Calculated properties

Compound & Space group & System & Functional & Result \\
\hline
AlNi4 & I4/m, tetragonal & compare: mixture & RPBE & volume calculated with the RPBE functional 11.57 Å^3/atom; RPBE enthalpy of formation ΔHf at 0 K -0.302 eV per atom; maximum local magnetic moment (RPBE) 0.11 Bohr magnetons \\
ordered Mg0.25Zn0.75Te & I-42m, tetragonal & compare: mixture & RPBE & volume calculated with the RPBE functional 31.96 Å^3/atom; RPBE enthalpy of formation ΔHf at 0 K -0.586 eV per atom \\
C3SiZr4 & P63/mmc, hexagonal & compare: mixture & RPBE & volume calculated with the RPBE functional 14.91 Å^3/atom; RPBE enthalpy of formation ΔHf at 0 K -0.805 eV per atom \\